According to rSCAN, the (001) surface of CaMgS2 in Cmcm (16.4 Å film) has an IP of 5.4 eV.
At the DFT (PBEsol) level, ordered Rb0.5Li0.5HBrCl in C2, no. 5 shows an enthalpy of formation of -1.2 eV per atom.
At the DFT (PBEsol) level, As substituting for N in chalcopyrite ZnSnN2 in I-42d (1 in 16) shows a substitution energy E_sub of 1.5 eV.
According to DFT (r2SCAN), TiAg8 in I4/mmm, no. 139 has a spin polarization P close to the Fermi level of 32.06 % and a highest spin magnetic moment among all atomic sites of 1.413 Bohr magnetons.
At the hybrid DFT (HSE06) level, a neutral vacancy on the gallium sublattice (site 2 of 4) in ordered In0.5Ga0.5As0.375Sb0.625 in P1, no. 1 (32-site supercell) shows a calculated widest band gap in the vicinity of the Fermi level of 0.304 eV and a calculated HOMO-LUMO gap of 0.000 eV.
According to vdW-DF-cx, LiCr2IO6 in R3, no. 146 has a highest spin magnetic moment among all atomic sites of 2.682 Bohr magnetons.
At the PBEsol+SOC level, NiAl2O4 spinel shows a density of electronic states g(E) within roughly 0.4 eV on either side of the Fermi level of 0.430 states/eV per atom, a highest spin magnetic moment among all atomic sites of 1.557 Bohr magnetons and a largest absolute orbital contribution to an atom's magnetic moment of 0.236 Bohr magnetons.
According to AM05, a neutral tin-on-gold antisite defect (next to 3 Bi, 2 Cu and 3 Sn) in Au2Cu2Sn3Bi in P3m1, no. 156 (32-atom supercell, referenced to the pure elements) (remark: doubtful: it includes the strain energy of another functional's geometry) has an E_form of 0.6 eV.
At the DFT (r2SCAN) level, a neutral vacancy on the iridium sublattice (next to 6 La and 1 Rh) in La6RuIr2Rh in R3, no. 146 (30-site supercell) shows a mean outward displacement of first-shell atoms from the defect site of 0.058 angstrom and a largest displacement of a host atom of 0.127 angstrom.
At the DFT (r2SCAN) level, a neutral vacancy on the cobalt sublattice (next to 5 Co, 3 Ge and 3 Si) in Co7Ge2Si2 in P-6m2, no. 187 (33-site supercell) shows a density of electronic states g(E) within roughly 0.4 eV on either side of the Fermi level of 0.715 states/eV per atom, a spin polarization P close to the Fermi level of -37.64 % and a highest spin magnetic moment among all atomic sites of 1.978 Bohr magnetons.
At the DFT (r2SCAN) level, bismuth at the antimony position (next to 4 Ga) in Ga2AlSb3 in P31m, no. 157 (1 out of 18) shows an a of 7.520 angstrom, a c lattice constant of 7.155 angstrom, an average nearest-neighbor distance at the 4-coordinate dopant site of 2.722 angstrom and a relative change in volume per atom of 0.559 %.
According to hybrid DFT (HSE06), As substituting for P in FeCoPd2P2 in P-4m2 (1 in 8) has a density of electronic states g(E) within roughly 0.4 eV on either side of the Fermi level of 0.345 states/eV per atom.
At the DFT (r2SCAN) level, a CdIn4P4Se(11-20) slab in R3m, no. 160 (film 4.2 angstroms in thickness) shows an IP of 5.6 eV.
At the HSE06+D3(BJ) level, a sheet of BiSb2Te4 in R-3m, no. 166 (layer count 1) (remark: doubtful: it includes the strain energy of another functional's geometry) shows an enthalpy of formation of 0.0 eV per atom.
According to hybrid DFT (HSE06), an Y3PtGa3Sn2(10-10) slab in P-62m, no. 189 (film 6.3 angstroms in thickness) has a calculated energy gap of 0.0 eV.
According to MS0, Ge substituting for As (9-fold site) in CaRh6As4 in P-6m2 (1 in 12) (remark: doubtful: it includes the strain energy of another functional's geometry) has a substitution energy E_sub of -0.4 eV.
At the hybrid DFT (HSE06) level, Bi substituting for Ir (site 2 of 2) in TaIr in Pmma (1 in 12) shows a density of electronic states g(E) within roughly 0.4 eV on either side of the Fermi level of 0.575 states/eV per atom.
At the DFT-LDA level, a neutral vacancy on the scandium sublattice (site 1 of 2) in Sc2Te3 in P-1, no. 2 (Te-rich environment, 30 atoms per supercell) (remark: doubtful: it includes the strain energy of another functional's geometry) shows an E_form of 1.3 eV.
At the DFT (r2SCAN) level, zirconium at the lanthanum position (next to 1 Ag and 2 Rh) in La8Rh5Ag in I-4, no. 82 (1 out of 16) (remark: doubtful) shows a substitution energy E_sub of 0.6 eV.
According to MS-B86bl, a Hf2Zr2C3(001) slab in P-1, no. 2 (film 5.6 angstroms in thickness) has a vacuum work function of 2.8 eV.
According to DFT-LDA, Sc2CrC2 in C2/m, no. 12 has a calculated energy gap of 0.0 eV.
At the TM level, a Hf4ZrCu(110) slab in P4/mmm, no. 123 (film 8.8 angstroms in thickness) (remark: doubtful: it includes the strain energy of another functional's geometry) shows a surface energy per unit area of 2.1 J/m2.
According to DFT (r2SCAN), tin at the vanadium position (site 2 of 3) in V5Mn6Ga in C2/m, no. 12 (1 out of 10) (remark: doubtful) has an a of 7.449 angstrom, a unit-cell edge length b of 12.92 angstrom, a c lattice constant of 4.308 angstrom, an average nearest-neighbor distance at the 14-coordinate dopant site of 2.870 angstrom and a relative change in volume per atom of 5.359 %.
According to rVV10, niobium at the molybdenum position (site 1 of 2) in ordered W0.5Mo0.5S2 in Cm, no. 8 (1 out of 6) (remark: doubtful) has a net magnetic moment of the simulation cell (spin only) of 0.095 Bohr magnetons and a highest spin magnetic moment among all atomic sites of 0.020 Bohr magnetons.